First-principles data

compound & symmetry & case & method & remark & result \\
\hline
gas-phase reaction AlH → Al + H & - & - & a collision-limit estimate on r²SCAN-D4//PBE0-D3(BJ) & not checked against measurements & log10 of an upper bound on the high-pressure rate constant in s⁻¹ (200 °C) -16.2; log10 of an upper bound on the high-pressure rate constant in s⁻¹ (300 °C) -10.7; log10 of an upper bound on the high-pressure rate constant in s⁻¹ (400 °C) -6.8 \\
hafnon (HfSiO4) & - & B-on-Si substitution, most stable geometry for each charge state & HSE06 & not checked against measurements & relaxation volume (charge -1, Fermi level at the valence band top) -6.3 Å³; relaxation volume (charge -1, Fermi level at the conduction band bottom) -10.3 Å³; slope of the formation energy with tensile biaxial strain in the (001) plane (charge -1, Fermi level at the valence band top) 83 meV/%; slope of the formation energy with tensile strain under uniaxial stress along [100] (charge -1, Fermi level at the valence band top) 39 meV/% \\
decomposition of chemisorbed or physisorbed Ir(C2H5)(CO)3 to surface-bound Ir(C2H4)(CO)3 and H on Al/Ir-terminated IrAl(110) & - & - & RPBE//rev-vdW-DF2 & this method puts whole depositions too far uphill & reaction energy (each species adsorbed separately) -0.13 eV \\
antiparallel two-layer stack with HfS2 below, SnS2 above and atomic planes ordered AbC BaC from the bottom up & - & site order bottom to top, uppercase = anion, coherently strained layers & HSE06 on r²SCAN+rVV10 geometries & not checked against measurements & calculated band gap 2.03 eV \\
a-InGaZnO (In:Ga:Zn = 2:1:1) & - & Zn atom (bonded to 5 O at 1.88 to 2.27 Å), no defects, quench #5 & HSE06 on r²SCAN geometries & such values missed their lab check; a learned potential made the glass & quadrupole coupling C_Q of ⁶⁷Zn -26.1 MHz \\
clean Si(111)-(2×2) with adatoms & - & reaction Ge2H6(g) → GeH3* + GeH3* (dissociative adsorption; GeH3 goes to the Si rest atom and GeH3 to the Si adatom) at an adatom and the nearest rest atom (bare Si and bare Si), 1.54 nm² supercell & transition-state theory on r²SCAN+rVV10 & this method missed its lab check on barriers & log10 of the rate constant of crossing the barrier in s⁻¹ (from the adsorbed state, 800 °C) 9.6; log10 of the rate constant of crossing the barrier in s⁻¹ (from the adsorbed state, 1000 °C) 10.0 \\
C & Fd-3m, cubic & substitutional H dopant & r²SCAN & - & Bader charge of the H atom (defect charge +1) 0.06 e; Bader charge of the H atom (defect charge 0) 0.08 e; Bader charge of the H atom (defect charge -1) 0.16 e; Bader charge of the H atom (defect charge -2) 0.25 e \\
a-InGaZnO (In:Ga:Zn = 4:1:1) & - & O atom (neighbours Ga at 1.94 Å (which has 4 O), Ga at 1.98 Å (3 O), In at 2.23 Å (6 O), In at 2.41 Å (5 O); 1.71 Å from the defect) at an O vacancy (charge 0; the missing O was bonded to 1 In and 2 Ga; nearest metals Ga at 1.4 Å, In at 1.9 Å, Ga at 2.0 Å, In at 3.5 Å and In at 3.6 Å), spectrum broadened by 1 eV, photon energies calibrated using the experimental ZnO peak & r²SCAN with half a core hole & not checked against measurements; a learned potential made the glass & peak cross-section of the O K-edge absorption (1st of 2 peaks) 1.20 Mb; peak cross-section of the O K-edge absorption (2nd of 2 peaks) 1.16 Mb \\
transition state in the aqueous cleavage of the Si-H bond of Si(GeH3)(SiH3)(OH)-H (a cluster model of SiGe) by water & - & 3 further explicit waters, in pure water, direct path with no adduct; at this point: Si-O forms, Si-H breaks and 3 H transfers & ωB97M-V/SMD//B3LYP-D4 & - & Si-H Wiberg bond order (bond to the leaving group) 0.45; intrinsic atomic orbital charge on the central Si 0.97 e; intrinsic atomic orbital charge on the leaving H -0.29 e; Si-O Wiberg bond order (forming bond) 0.67 \\
hydroxylated α-cristobalite SiO2(101) (single silanols, 4.9 OH/nm²) & - & C atom (in a molecule with no bond to the surface; bonded to 3 H and C) of intact adsorbed EtOH, adsorbate coverage of 0.61 per nm² & PBEsol ΔSCF on r²SCAN+rVV10 geometries & its lab check passed, but had no case like this & core-level C 1s binding energy (from the vacuum level of the adsorbate-free surface, calibrated to one measured line) 290.90 eV \\
interstitial O2 molecule in a-InZnO with In:Zn = 5:1 & - & cavity-adjacent position occupied in the 0 charge state by spin-triplet O2, both O atoms uncoordinated by metal & HISS & a learned potential made the glass; not checked against measurements, and a related check on crystals missed; one site in one model & transition level below conduction band (0/-2) 0.47 eV; transition level below conduction band (0/-1) 0.58 eV; transition level below conduction band (-1/-2) 0.36 eV \\
amorphous Al2O3 surface with an OH density of 7.2 nm⁻² & - & SiCl4 adsorbed, surface cell area 1.11 nm² & r²SCAN+rVV10 & includes a surface proton's move; one patch of a glass that a learned potential made; the slab has a lower form & shortest distance from the molecule's Si to the surface's O 1.71 Å; shortest distance from the molecule's Cl to the surface's H 2.11 Å; elongation of the molecule's most stretched Si-Cl bond on adsorption 16 %; net Bader charge of the adsorbed molecule 0.01 e \\